Computed values

SiO<sub>2</sub> (silica) (space group I4<sub>1</sub>/amd, tetragonal) / RPBE (remark: doubtful: it includes the strain energy of another functional's geometry) / energy relative to the P41212 structure 336.7 meV/atom